| formula | symmetry | functional | mean separation ⟨d⟩ between thallium and its 6 closest neighbors [angstrom] | mean separation ⟨d⟩ between rubidium and its 6 closest neighbors [angstrom] |
|---|---|---|---|---|
| Rb3Tl3Cl2Br4 | Cm | HSE | 3.365 | 3.404 |